First-principles data

With transition-state theory on optB88-vdW//r2SCAN+rVV10 (no better than guessing on published processes), we obtain for the initial uptake of MoO2Cl2 after the inhibitor (dimethylamino)trimethylsilane (100 Pa; a layer with a one-molecule gap in each cell wherever it stays) on bare Pt(111) versus amorphous HfO2 with 6.7 OH per nm² (precursor at 10 Pa) (remark: r2SCAN+rVV10 missed its lab check on sticking probabilities; first steps on ideal surfaces, not a film's selectivity; one patch of a glass that a learned potential made; this approach missed its lab check on selectivity; uptake on Pt(111) may be too high) an orders of magnitude by which uptake on Pt(111) is faster than on HfO₂ at 250 °C of -0.9.